- L12 Fe3Pt (Pm-3m, #221), Ru incorporated on the Fe sublattice (Ru_{Fe}), 1 in 24: PBEsol density of states within about 0.4 eV of the Fermi level 1.271 states/eV per atom, spin polarisation near the Fermi level -17.27 %, net spin moment of the cell 59.87 μB, largest spin moment on one atom 2.688 μB
- Ca2YCu4Ge4 (C2/m), Sr substituting for Ca, 1 in 6: PBEsol substitution energy 0.57 eV
- Pd7CuAu (Cm, #8): EAM (force field) volume 14.7 Å³ per atom
- Hf2Zr2S3O3 (Cm, #8): MS-PBEl (remark: doubtful: it includes the strain energy of another functional's geometry) energy of mixing from HfZrS3 and HfZrO3 in the C2/m structure 61.54 meV/atom
- Hf3SSe2Te3 (R3, #146), two-dimensional (2D) nanosheet, 2 layers: r²SCAN+D3(BJ) mean distance to the nearest neighbour 2.677 Å, height between the outermost atoms 9.796 Å, mean spacing of the layers 6.494 Å
- Na2TlAs (P21/m), Pb substituting for Na (next to 4 As, 5 Na and 3 Tl), 1 in 24: r²SCAN+rVV10 substitution energy 1.28 eV
- GaAlSeS (P3m1): LDA volume 22.3 Å³ per atom
- ZrNbNO3 (100) surface (P21, #4), 5.0 Å film: HSE06 ionization potential 7.77 eV
- MgCd3Zn2Te4S2 (Cm): HSE06 theoretical band gap 1.65 eV
- CoPdNi4 (11-20) surface (P3m1, #156), 3.8 Å film: HSEsol theoretical band gap 0.00 eV
- MoPd2 (R-3m), (0001) surface, 6.7 Å film: HSE06 density of states within about 0.2 eV of the Fermi level 0.800 states/eV per atom
- BaHfS3 (Cmmm, #65), vanadium incorporated on the Hf sublattice, 1 in 6: PBEsol+DMFT largest lasting moment of a d shell in the paramagnet 1.134 μB, largest instantaneous moment of a d shell 1.851 μB
- UGeTe (I4/mmm, #139): PBEsol lattice constant a 4.072 Å, lattice constant c 16.86 Å, density 10.42 g/cm³, mean distance to the nearest neighbour 2.947 Å, shortest distance between two atoms 2.879 Å [expt.: a = 4.106 Å (tetragonal), density = 9.81 g/cm³ (tetragonal, X-ray density)]
- Al4NP3 (R3m), Si substituting for P (site 3 of 3), 1 in 12: r2SCAN lattice constant a 3.679 Å, lattice constant c 36.75 Å, mean distance from the doped site to its 4 nearest neighbours 2.396 Å, change in volume per atom 0.526 %
- Sr2ScO3F (P4/nmm, #129), neutral Sr vacancy (V_{Sr}) (22-fold site), 28-atom cell, from the pure elements: HSE06 (remark: doubtful: it includes the strain energy of another functional's geometry) formation energy 8.98 eV
- SnTaO3 (C2, #5), Al incorporated on the Sn sublattice (Al_{Sn}) (site 2 of 2), 1 in 6: PBEsol (remark: doubtful: the moment doesn't fit the electron count, so bands are partly filled on this k-mesh) net spin moment of the cell 0.552 μB, largest spin moment on one atom 0.024 μB
- Mg2Pt9Ga (P4/mmm, #123), neutral Ga on the Mg site (Ga_{Mg}), 24-atom cell: r²SCAN-L density of states within about 0.4 eV of the Fermi level 0.703 states/eV per atom
- Mg2Cu4Si2S2SbTe5 (P1), far pair: HSE06 (remark: doubtful: it includes the strain energy of another functional's geometry) interaction energy of the pair (negative for attraction) -0.138 eV
- Ag4Al3 (R3, #146): PET-MAD-S 1.6 (machine-learned potential) volume 16.5 Å³ per atom
- CuAgAl2O4 (P2/m, #10): r²SCAN+D4 energy of mixing from CuAlO2 and AgAlO2 in the R-3m structure 16.80 meV/atom
- Sn4SeS4 (I4/m, #87): r2SCAN volume 25.3 Å³ per atom
- TaMoSe2Te2 (P3m1, #156), Sb incorporated on the Te sublattice (Sb_{Te}) (site 1 of 4), 1 in 12: HSE06 (remark: doubtful: it includes the strain energy of another functional's geometry) substitution energy 1.30 eV
- TlSe-type InGaTe2, Co incorporated on the In sublattice (Co_{In}), 1 in 8: r2SCAN (remark: doubtful: the run may have ended in a false, metastable or unconverged electronic or spin state) theoretical gap between filled and empty levels 0.000 eV
- La3B2N4 (Immm, #71): r2SCAN formation energy -1.52 eV per atom